DFT-r2SCAN run on gallium(III) antimonide (F-43m, no. 216), 1/6[11-2](111) slip, in the glide set, with 2×10²⁰ free holes per cm³ finished: magnitude of the slip vector = 2.504 Å
DFT-r2SCAN run on indium monophosphide (P63mc, no. 186), [0001](10-10) slip, between atomic planes 2.41 Å apart finished: magnitude of the slip vector = 6.846 Å
DFT-r2SCAN run on aluminium nitride (F-43m, no. 216), 1/6[11-2](111) slip, in the glide set, beside an intrinsic fault, as in twinning finished: magnitude of the slip vector = 1.784 Å
DFT-r2SCAN run on gallium mononitride (F-43m, no. 216), 1/6[11-2](111) slip, in the glide set finished: magnitude of the slip vector = 1.837 Å
DFT-r2SCAN run on gallium sesquioxide (C2/m, no. 12), [010](001) slip, between atomic planes 0.72 Å apart, axes b < c < a finished: magnitude of the slip vector = 3.040 Å
DFT-r2SCAN run on yttrium (P63/mmc, no. 194), 1/3[1-100](0001) slip finished: magnitude of the slip vector = 2.126 Å
DFT-r2SCAN run on zirconium(III) nitride (Fm-3m, no. 225), 1/6[-1-12](111) slip finished: magnitude of the slip vector = 1.872 Å
DFT-r2SCAN run on platinum dialuminide (Fm-3m, no. 225), 1/2[1-10](111) slip, between atomic planes 0.85 Å apart, between its closer planes finished: magnitude of the slip vector = 4.176 Å
DFT-r2SCAN run on carborundum (F-43m, no. 216), 1/2[1-10](111) slip, in the shuffle set, with 10×10²⁰ free holes per cm³ finished: magnitude of the slip vector = 3.080 Å
DFT-r2SCAN run on ZnSe (F-43m), slip by 1/6[11-2] on (111), in the glide set, with 10×10²⁰ free electrons per cm³ finished: magnitude of the slip vector = 2.313 Å
DFT-r2SCAN run on beryllium monoxide (P63mc, no. 186), [0001](10-10) slip, between atomic planes 1.55 Å apart finished: magnitude of the slip vector = 4.371 Å
DFT-r2SCAN run on rhodium aluminide (Pm-3m, no. 221), [001](110) slip, under 3% compressive strain along the plane's normal, counting the work against that constant stress finished: magnitude of the slip vector = 2.979 Å
DFT-r2SCAN run on germanium (P63/mmc, no. 194), 1/3[1-100](0001) slip, in the glide set finished: magnitude of the slip vector = 2.308 Å
DFT-r2SCAN run on Ag3Sn (Pmmn, no. 59), [001](010) slip, between atomic planes 2.40 Å apart, axes b < c < a finished: magnitude of the slip vector = 5.199 Å
DFT-r2SCAN run on Si (P63/mmc), slip by [0001] on (10-10), between atomic planes 2.21 Å apart finished: magnitude of the slip vector = 6.342 Å
DFT-r2SCAN run on cadmium(II) telluride (F-43m, no. 216), 1/2[1-10](111) slip, in the shuffle set finished: magnitude of the slip vector = 4.637 Å